| Compound | Space group | Theory | ΔHf [eV atom⁻¹] |
|---|---|---|---|
| BaCoO6Os | P312 | DFT-r2SCAN | -1.70 |